Computed values

V3CaO8 (space group P-1) was studied in r2SCAN+U, where its mean linear CTE at 300 K (r2SCAN+U, full QHA) equals 6.4 ppm/°C and its proportion of the positive part of the thermal expansion coefficient α at 300 K cancelled by phonons with Grüneisen parameter γ < 0, from r2SCAN with a Hubbard U correction equals 13 %.
ahrensite (Fe2SiO4) was studied in r2SCAN+U, where its mean linear CTE at 300 K (r2SCAN+U, full QHA) equals 6.7 ppm/°C and its proportion of the positive part of the thermal expansion coefficient α at 300 K cancelled by phonons with Grüneisen parameter γ < 0, from r2SCAN with a Hubbard U correction equals 0.00 %. Measurements on Fe2SiO4 (fayalite, Pnma) find a linear thermal expansion coefficient of 10.2 10⁻⁶/K (293 to 1073 K).
Within r2SCAN+U+rVV10, V4MgCu3O14 (space group P1) is found to have a mean linear CTE at 300 K (r2SCAN+U, full QHA) of -3.0 ppm/°C and a proportion of the positive part of the thermal expansion coefficient α at 300 K cancelled by phonons with Grüneisen parameter γ < 0, from r2SCAN with a Hubbard U correction of 179 %.
CrGeO4 (space group C2/m) was studied in r2SCAN+U, where its mean linear CTE at 300 K (r2SCAN+U, full QHA) equals 5.7 ppm/°C and its proportion of the positive part of the thermal expansion coefficient α at 300 K cancelled by phonons with Grüneisen parameter γ < 0, from r2SCAN with a Hubbard U correction equals 2 %.
W2ZnCuO8 (space group P1) was studied in r2SCAN+U, where its mean linear CTE at 300 K (r2SCAN+U, full QHA) equals 9.0 ppm/°C and its proportion of the positive part of the thermal expansion coefficient α at 300 K cancelled by phonons with Grüneisen parameter γ < 0, from r2SCAN with a Hubbard U correction equals 1 %.